{"formula": "MgZn5O6", "sg": "Cm", "xc": "r2SCAN meta-GGA", "unit cell dimension a [angstrom]": 11.80, "cell length b [angstrom]": 3.245, "unit-cell parameter c [angstrom]": 7.641}
{"formula": "BeBr₂", "sg": "P3₁21, no. 152", "case": "Be-site Au, 1 in 9", "xc": "DFT (PBE)", "unit cell dimension a [angstrom]": 6.290, "unit-cell parameter c [angstrom]": 7.204, "average distance from the dopant site to its 4 nearest neighbors [angstrom]": 2.652, "change in average atomic volume [%]": 3.205}
{"formula": "SnSi5C6", "sg": "P3m1", "case": "Ga substituting for Si (site 2 of 5), 1 in 20", "xc": "DFT (PBEsol)", "unit cell dimension a [angstrom]": 3.167, "unit-cell parameter c [angstrom]": 15.67, "change in average atomic volume [%]": 0.758}
{"formula": "RhPtNiAl₃", "sg": "C2, no. 5", "xc": "DFT (PBEsol)", "unit cell dimension a [angstrom]": 4.225, "cell length b [angstrom]": 12.66, "unit-cell parameter c [angstrom]": 2.944}